Relaxed structures from a DFT study of these cases:
- a (111) superlattice of perovskite CaTiO3 and CaZrO3; 2 and 2 cation planes in turn, stress-free
- perovskite CaZrO3; stress-free

They can include metastable forms, forms that only their symmetry keeps from distorting, and reference structures, such as a clean host or a free molecule. Many lattices were held, and may come from another functional. Learned potentials proposed many of the starting structures, and made any amorphous part.

A crystal, started in the perovskite structure (Ca2TiZrO6), loosely relaxed in PBEsol with the lattice free:
{"group": "P2_1", "cell": {"a": 9.573, "b": 5.44, "c": 9.613, "beta": 108.5}, "sites": [["Ca", "2a", 0.0195, 0.4917, 0.7564], ["Ca", "2a", 0.2279, 0.5091, 0.4757], ["Ca", "2a", 0.2792, 0.0153, 0.0274], ["Ca", "2a", 0.4716, 0.987, 0.7106], ["O", "2a", 0.001, 0.2856, 0.5414], ["O", "2a", 0.0129, 0.4091, 0.2733], ["O", "2a", 0.0578, 0.1953, 0.9959], ["O", "2a", 0.207, 0.8049, 0.2587], ["O", "2a", 0.2259, 0.6113, 0.9753], ["O", "2a", 0.2429, 0.1934, 0.7878], ["O", "2a", 0.2465, 0.7098, 0.6924], ["O", "2a", 0.2589, 0.0819, 0.5079], ["O", "2a", 0.3019, 0.2895, 0.2555], ["O", "2a", 0.4588, 0.7078, 0.5005], ["O", "2a", 0.4818, 0.9038, 0.2424], ["O", "2a", 0.494, 0.3062, 0.0544], ["Ti", "2a", 0.123, 0.0003, 0.6215], ["Ti", "2a", 0.3744, 0.0004, 0.3764], ["Zr", "2a", 0.1242, 0.5019, 0.1255], ["Zr", "2a", 0.3723, 0.5022, 0.8695]]}

A crystal, started in the perovskite structure (Ca2TiZrO6), relaxed in PBEsol with the lattice free:
{"group": "Pc", "cell": {"a": 9.52, "b": 5.601, "c": 9.473, "beta": 110.05}, "sites": [["Ca", "2a", 0.2413, 0.2026, 0.2479], ["Ca", "2a", 0.5242, 0.3016, 0.0134], ["Ca", "2a", 0.743, 0.195, 0.7401], ["Ca", "2a", 0.986, 0.2974, 0.4987], ["O", "2a", 0.0389, 0.447, 0.2437], ["O", "2a", 0.1904, 0.0563, 0.5034], ["O", "2a", 0.2444, 0.4511, 0.0576], ["O", "2a", 0.3075, 0.2097, 0.8119], ["O", "2a", 0.4599, 0.2817, 0.4504], ["O", "2a", 0.5062, 0.0552, 0.2052], ["O", "2a", 0.5559, 0.4605, 0.7528], ["O", "2a", 0.7082, 0.036, 0.9968], ["O", "2a", 0.7498, 0.4539, 0.5414], ["O", "2a", 0.7868, 0.2261, 0.2821], ["O", "2a", 0.943, 0.2812, 0.9535], ["O", "2a", 0.9943, 0.0358, 0.6968], ["Ti", "2a", 0.625, 0.2518, 0.374], ["Ti", "2a", 0.8729, 0.2479, 0.1218], ["Zr", "2a", 0.1221, 0.2504, 0.876], ["Zr", "2a", 0.3762, 0.2495, 0.6286]]}

A crystal, started in the perovskite structure (Ca2TiZrO6), relaxed in r2SCAN+rVV10 with the lattice free:
{"group": "Pc", "cell": {"a": 9.54, "b": 5.607, "c": 9.493, "beta": 110.02}, "sites": [["Ca", "2a", 0.2418, 0.2032, 0.2483], ["Ca", "2a", 0.5238, 0.301, 0.0128], ["Ca", "2a", 0.7433, 0.1958, 0.74], ["Ca", "2a", 0.9859, 0.2961, 0.4984], ["O", "2a", 0.0385, 0.4468, 0.2439], ["O", "2a", 0.1909, 0.0565, 0.503], ["O", "2a", 0.2451, 0.4509, 0.0572], ["O", "2a", 0.3068, 0.2107, 0.8114], ["O", "2a", 0.4608, 0.281, 0.4512], ["O", "2a", 0.5055, 0.0563, 0.2055], ["O", "2a", 0.556, 0.4599, 0.754], ["O", "2a", 0.7083, 0.0361, 0.9964], ["O", "2a", 0.7503, 0.4542, 0.5415], ["O", "2a", 0.7862, 0.2266, 0.2819], ["O", "2a", 0.9433, 0.2804, 0.9541], ["O", "2a", 0.9936, 0.0356, 0.6969], ["Ti", "2a", 0.6252, 0.2519, 0.3735], ["Ti", "2a", 0.8726, 0.2484, 0.1214], ["Zr", "2a", 0.1219, 0.2503, 0.8759], ["Zr", "2a", 0.3764, 0.2496, 0.6286]]}

A crystal, started in the perovskite structure (Ca2TiZrO6), relaxed in LDA with the lattice free:
{"group": "Pc", "cell": {"a": 9.425, "b": 5.558, "c": 9.373, "beta": 110.08}, "sites": [["Ca", "2a", 0.241, 0.2001, 0.2475], ["Ca", "2a", 0.5253, 0.3042, 0.0139], ["Ca", "2a", 0.7427, 0.1923, 0.7392], ["Ca", "2a", 0.9866, 0.2998, 0.4986], ["O", "2a", 0.0401, 0.4448, 0.2438], ["O", "2a", 0.1889, 0.0561, 0.5044], ["O", "2a", 0.2428, 0.452, 0.0592], ["O", "2a", 0.3096, 0.2077, 0.8143], ["O", "2a", 0.4588, 0.2836, 0.4492], ["O", "2a", 0.5061, 0.0571, 0.2038], ["O", "2a", 0.5576, 0.4591, 0.753], ["O", "2a", 0.7072, 0.0366, 0.9967], ["O", "2a", 0.7502, 0.453, 0.5427], ["O", "2a", 0.7873, 0.2254, 0.2829], ["O", "2a", 0.9412, 0.2825, 0.9519], ["O", "2a", 0.9941, 0.037, 0.6954], ["Ti", "2a", 0.6254, 0.2516, 0.3738], ["Ti", "2a", 0.8728, 0.2482, 0.1213], ["Zr", "2a", 0.1222, 0.2509, 0.8757], ["Zr", "2a", 0.3764, 0.2493, 0.6287]]}
